Crystal; Space group; Case; Functional; Remark; Result
orthorhombic Al3Ti2Zn; Cmmm; -; r²SCAN; -; bulk modulus K 117 GPa
tetragonal CrNbO4; I41md; temperature: 600; r2SCAN+U; without scattering by spins; "largest eigenvalue of κ_lat (r2SCAN+U, phonon BTE, T = 600 K) 5.35 W/m·K; orientation-averaged κph at 600 K with all elements monoisotopic (Boltzmann transport, r2SCAN with a Hubbard U correction) 4.87 W/m·K; κL along a at 600 K (BTE, r2SCAN+U) 4.63 W/m·K; κ_lat,b (600 K, BTE, r²SCAN+U) 4.63 W/m·K; c-axis lattice thermal conductivity at 600 K from the Boltzmann transport equation with r2SCAN+U 5.35 W/m·K"